β-silver aluminate, (110) surface plane, terminated by AlO over O, from the bulk band edges by DFT (r2SCAN) → E_vac − E_CBM 5.38 eV
Ba2Yb(BO3)2Cl (P21/m), (101) surface, ending in Cl over 2 O, from the bulk band edges by DFT (r2SCAN) → E_vac − E_CBM 5.14 eV
FeNa2KO3 (Pnma), (110) surface plane, terminated by KFeO over Na4O4, from the bulk band edges by hybrid DFT (HSE06) → E_vac − E_CBM 0.38 eV
CsN3O4 (Pca21), (110) surface, ending in NO over O, half a plane of N4O2 and Cs, from the bulk band edges by DFT (r2SCAN) → E_vac − E_CBM 4.13 eV
low-temperature monoclinic barium bismuthate (P2_1/c), (10-1) surface plane, terminated by a half-occupied layer of O over O, from the bulk band edges by DFT (r2SCAN) → E_vac − E_CBM 4.26 eV
calcium titanate (Cmcm), (001) surface plane, terminated by Ca2O2 over O, from the bulk band edges by hybrid DFT (HSE06) → E_vac − E_CBM 1.26 eV
UNiSr2O6 (P2_1/c), (001) surface plane, terminated by a half-occupied layer of Sr2O2 over 2 O, from the bulk band edges by hybrid DFT (HSE06) → E_vac − E_CBM 1.17 eV
SnGa2MgAs4 (I-42m), (101) surface plane, terminated by As over Ga, As and Mg, from the bulk band edges by hybrid DFT (HSE06) → E_vac − E_CBM 4.36 eV
ZnMg2N2 (I4/mmm), (211) surface plane, terminated by Mg over N, from the bulk band edges by DFT (r2SCAN) → E_vac − E_CBM 3.41 eV
Na2BaMgP2O8 (P-3), (10-10) surface plane, terminated by O over NaPO, from the bulk band edges by DFT (r2SCAN) → E_vac − E_CBM 1.19 eV
MoCrO4F (P4/nmm), (101) surface plane, terminated by a half-occupied layer of Cr2O4 over Mo, from the bulk band edges by r2SCAN+U → E_vac − E_CBM 3.80 eV
Cr2Bi6O15 (Ccc2), (110) surface plane, terminated by O over Cr, O, O, O, Bi, O and Bi, from the bulk band edges by DFT (r2SCAN) → E_vac − E_CBM 5.57 eV
AlY2F9 (P-3m1), (0001) surface plane, terminated by a half-occupied layer of F over Y, from the bulk band edges by DFT (r2SCAN) → E_vac − E_CBM 2.84 eV
CuSrSeF (P4/nmm), (100) surface plane, terminated by CuSrSeF over CuSrSeF, from the bulk band edges by hybrid DFT (HSE06) → E_vac − E_CBM 1.62 eV
sodium stannate trihydrate (R-3), (0001) surface plane, terminated by 3 H over 3 O, from the bulk band edges by r2SCAN+rVV10 → E_vac − E_CBM 1.48 eV
C6H6CdN10O2S (P-1), (101) surface, ending in NS over N, from the bulk band edges by r2SCAN+rVV10 → E_vac − E_CBM 2.99 eV
C20H26CoF8N4O10 (P-1), (110) surface plane, terminated by H (out of C2OH) over C (out of C2OH), 2 H (out of FH2), HN (out of H2N), CH (out of COH), C, OH (out of OFH), CN, a half-occupied layer of H and CF, from the bulk band edges by r2SCAN+rVV10 → E_vac − E_CBM 2.07 eV
InScS3 (Cmc2_1), (010) surface plane, terminated by S over InS, from the bulk band edges by hybrid DFT (HSE06) → E_vac − E_CBM 4.19 eV
Cd3Se2S (Cc), (010) surface plane, terminated by Cd2Se2 over Cd2SeS, from the bulk band edges by r2SCAN+rVV10 → E_vac − E_CBM 4.94 eV
IrMnSrO6 (P312), (0001) surface plane, terminated by a half-occupied layer of Sr over 3 O, from the bulk band edges by hybrid DFT (HSE06) → E_vac − E_CBM 2.59 eV
ordered Hg0.25Cd0.75Te (I-42m), (001) surface plane, terminated by a half-occupied layer of Cd over 2 Te, from the bulk band edges by hybrid DFT (HSE06) → E_vac − E_CBM 4.23 eV
ZnH2Se2O8 (P2_1/c), (011) surface plane, terminated by O (out of H2O) over O, Se, 2 H (out of H2O) and 2 O, from the bulk band edges by DFT (r2SCAN) → E_vac − E_CBM 5.15 eV
CuLaBaSe3 (Pnma), (101) surface plane, terminated by Cu over a half-occupied layer of Se and Se, from the bulk band edges by r2SCAN+rVV10 → E_vac − E_CBM 4.03 eV
lead zirconate (I4/mcm), (110) surface plane, terminated by Pb2O2 over O, from the bulk band edges by hybrid DFT (HSE06) → E_vac − E_CBM 1.96 eV
tetragonal yttrium pyrogermanate, (001) surface plane, terminated by a half-occupied layer of Y2Ge2O2 over O, from the bulk band edges by hybrid DFT (HSE06) → E_vac − E_CBM 1.44 eV
Zr3PbO8 (I-42m), (112) surface plane, terminated by 2 O over 2 O and PbZr3, from the bulk band edges by DFT (r2SCAN) → E_vac − E_CBM 4.68 eV
KAuS2O8 (C2/c), (110) surface plane, terminated by K over 2 O, from the bulk band edges by hybrid DFT (HSE06) → E_vac − E_CBM 4.15 eV
K4Mo2O6S2·3H2O (C2/c), (001) surface plane, terminated by OH over K, from the bulk band edges by hybrid DFT (HSE06) → E_vac − E_CBM 2.32 eV
La2MgO4 (Cmce), (111) surface, ending in O over La, La, O and O, from the bulk band edges by hybrid DFT (HSE06) → E_vac − E_CBM 0.30 eV
Mg3CdTe4 (P-4m2), (114) surface, ending in Mg3CdTe4 over Mg3CdTe4, from the bulk band edges by hybrid DFT (HSE06) → E_vac − E_CBM 3.42 eV
Rb2AgCl3 (Pnma), (001) surface, ending in Ag over Cl, from the bulk band edges by r2SCAN+rVV10 → E_vac − E_CBM 2.94 eV
NbBr4 (C2/m), (100) surface, ending in Br over Br and 2 Br, from the bulk band edges by r2SCAN+rVV10 → E_vac − E_CBM 5.22 eV